DFT results

Formula, Method, Remark, E_seg relative to the most stable bulk Ru site (negative = bound) [eV]
Al diffusion along the (21-31) twin boundary in hcp Ru, RPBE, the same calculation in r2SCAN missed its lab check, -0.56